| Crystal | Symmetry | Case | Method | Remark | Result |
|---|---|---|---|---|---|
| ordered SrTa0.5Nb0.5O3 | P4/mmm, No. 123 | point defect Nb_Ta (q = 0), 40-atom cell, from the pure elements | HSE06 | doubtful: it includes the strain energy of another functional's geometry | formation energy 0.20 eV |
| ScZrSe | P4/nmm | - | r²SCAN | - | lattice constant a 3.821 Å; lattice constant c 8.966 Å; density 5.459 g/cm³; mean distance to the nearest neighbour 2.762 Å; shortest distance between two atoms 2.757 Å |
| Y2Fe2CSn2 | C2/m, No. 12 | - | HSE06 | - | density of states within about 0.4 eV of the Fermi level 0.378 states/eV per atom |
| SnPbSTe(010) surface | Cm, No. 8 | 6.4 Å film | LDA | - | calculated smallest direct gap 0.741 eV |
| Zn2Cd5S6Se | R3m, No. 160 | point defect Zn_Cd (q = 0) (site 3 of 5), 42-atom cell, from the pure elements | LDA | doubtful: it includes the strain energy of another functional's geometry | formation energy -0.30 eV |
| ZnBeMgTe3 | P3m1, No. 156 | - | LDA | - | electron effective mass 0.13 electron masses |
| Pt2HfMgSb2(110) surface | I-42d, No. 122 | 11.1 Å film | HISS | doubtful: it includes the strain energy of another functional's geometry | surface energy 1.43 J/m² |
| TlHfS2Cl | P21/m | - | revTPSS | doubtful | electron effective mass 0.84 electron masses |
| NbNO | C2/m, No. 12 | - | PBEsol | - | hole mass (harmonic mean over directions) 1.793 m_e |
| In2FeSe4 | I-42m, No. 121 | - | HSE06 | - | largest spin moment on one atom 3.488 μB |
| SnAg(100) surface | I4/m, No. 87 | 10.6 Å film | HSE06 | - | work function 4.22 eV |
| ordered TaSi1.5Ge0.5 | Amm2, No. 38 | - | LDA | - | density of states within about 0.4 eV of the Fermi level 0.287 states/eV per atom |
| Cu3Mg5Au6 | Amm2, No. 38 | - | PET-MAD-S 1.6 (machine-learned potential) | - | highest zone-centre vibration of the computed cell 345.0 cm⁻¹ |
| Cu2Ni5Ru | Immm, No. 71 | - | SevenNet-l3i5 (machine-learned potential) | - | volume 11.5 Å³ per atom |
| CuBS2 | I-42d | As substituting for Cu, 1 in 10 | r²SCAN | - | substitution energy 4.12 eV |
| Pt3MnO8 | - | point defect V_O (q = 0) (next to 3 Pt) in a sheet, 36-atom cell, from the pure elements | r2SCAN+rVV10 | not the ground state | formation energy 2.13 eV |